r²SCAN+rVV10 run on amorphous InGaZnO4 network, reaction In-O + NH3 → In-NH2 + H-O of one molecule with one In-O bond, transition state, typical 2.14 Å bond, attacked In [6 O], leaving O [1 Ga, 2 In, 120° and 131° to the bond] (remark: a learned potential made the glass; other bonds change too) finished: distance between the attacked In and the leaving O = 3.39 Å, distance of the molecule's nitrogen atom from the attacked indium atom = 2.13 Å, distance d(N–H) between the molecule's N and the H being transferred = 1.17 Å, distance between the leaving O and the transferred H = 1.21 Å
r²SCAN+rVV10 run on amorphous In2O3 network, reaction In-O + HBr → In-Br + H-O of one molecule with one In-O bond, product, typical 2.19 Å bond, attacked In [6 O], leaving O [4 In, 97°, 98° and 99° to the bond] (remark: a learned potential made the glass; other bonds change too; the molecule falls apart with no barrier) finished: distance between the attacked In and the leaving O = 3.83 Å, distance of the molecule's bromine atom from the attacked indium atom = 2.88 Å, distance d(Br–H) between the molecule's Br and the H being transferred = 4.47 Å, distance between the leaving O and the transferred H = 1.00 Å